DFT results

At the DFT-PBEsol level, Ti4N5 in I4/m shows a 300 K nanowire resistivity for a square cross section 8 nm on a side of 52.7 μΩ·cm.